Calculated properties

With r2SCAN+rVV10, we obtain for a Cd atom occupying an Au lattice site in triclinic AuSb2S2 [P-1] (1 of 6 replaced) a D(E) averaged from about 0.4 eV below to about 0.4 eV above EF of 0.189 states/eV per atom. Calculations on VSnSe4 [C2/m] with PBEsol+DMFT yield a calculated band gap Eg of 0.0 eV.